Computed values

Formula	System	Functional	Remark	Result
diamond (carbon)	Ni_C, q = +2, defect density 1×10²⁰ cm⁻³, without phonon-carrier scattering	r²SCAN + T-matrix and Boltzmann transport	this method missed its lab check on dopants that give free carriers	lattice thermal conductivity κ_L at 200 K 987 W/m-K; lattice thermal conductivity κ_L at 400 K 523 W/m-K; lattice thermal conductivity κ_L at 600 K 441 W/m-K
gaseous AlCl2(dmp)	name: dichloro(3-dimethylaminopropyl)aluminium	G0W0@ωB97X-D3(BJ)//ωB97X-D3(BJ)	not checked against measurements	electron binding energy of occupied level 20, numbered downward from the highest with degenerate levels taken together 22.7 eV; electron binding energy of occupied level 21, numbered downward from the highest with degenerate levels taken together 23.9 eV; electron binding energy of occupied level 22, numbered downward from the highest with degenerate levels taken together 24.0 eV; electron binding energy of occupied level 23, numbered downward from the highest with degenerate levels taken together 24.1 eV; electron binding energy of occupied level 24, numbered downward from the highest with degenerate levels taken together 25.2 eV; electron binding energy of occupied level 25, numbered downward from the highest with degenerate levels taken together 30.1 eV